| crystal | space group | system | functional | remark | result |
|---|---|---|---|---|---|
| orthorhombic CaAg2 | Imma | orientation-averaged, single crystal, diffuse surface scattering (p = 0) | RPBE + a Boltzmann size-effect model | not checked against measurements; its bulk resistivity comes from a calculation that missed its lab check | thin-film resistivity at 295 K (5 nm thick) 23.7 μΩ cm; thin-film resistivity at 295 K (10 nm thick) 16.6 μΩ cm; thin-film resistivity at 295 K (20 nm thick) 12.6 μΩ cm; thin-film resistivity at 295 K (50 nm thick) 10.0 μΩ cm |
| orthorhombic ScPtGa | Pnma | monocrystalline with (100) top facet, current flow along [010], zero surface specularity | r²SCAN + a Boltzmann size-effect model | not checked against measurements; its bulk resistivity comes from a calculation that missed its lab check | thin-film resistivity at 295 K (5 nm thick) 37.8 μΩ cm; thin-film resistivity at 295 K (10 nm thick) 32.6 μΩ cm; thin-film resistivity at 295 K (20 nm thick) 29.9 μΩ cm |
| hexagonal Laves phase YOs2 | - | (0001) surface orientation, in-plane transport direction orthogonal to [11-20], no grain boundaries, purely diffuse surface scattering | PBEsol + a Boltzmann size-effect model | not checked against measurements; its bulk resistivity comes from a calculation that missed its lab check; the phonons aren't converged; the lattice has imaginary phonons at 295 K in one or more functionals; the mean free path is too short for Boltzmann transport to be reliable | thin-film resistivity at 295 K (5 nm thick) 96.3 μΩ cm; thin-film resistivity at 295 K (10 nm thick) 91.2 μΩ cm; thin-film resistivity at 295 K (20 nm thick) 88.7 μΩ cm |
| orthorhombic MoCo2B4 | Immm | monocrystalline with (111) top facet, current flow along [1-10], zero surface specularity | r²SCAN + a Boltzmann size-effect model | not checked against measurements; its bulk resistivity comes from a calculation that missed its lab check | thin-film resistivity at 295 K (5 nm thick) 24.2 μΩ cm; thin-film resistivity at 295 K (10 nm thick) 17.0 μΩ cm; thin-film resistivity at 295 K (20 nm thick) 13.2 μΩ cm |